Computed values

According to r²SCAN+rVV10, the ligand transfer O* + BF3 → O-BF2* + F*, which hands F to a top Ga atom (originally bonded to 3 O) on Ga2O3(010) (β phase, bare surface) (cell area 1.37 nm²) (remark: the surface is metastable, as it has a lower form) has a F-Ga separation at the saddle point (bond formed in the reaction) of 1.79 angstrom, a B-O separation at the saddle point (bond formed in the reaction) of 1.37 angstrom, a B-F separation at the saddle point (bond broken in the reaction) of 2.13 angstrom and a ν_imag of the transition state (lower bound) of 146 cm-1.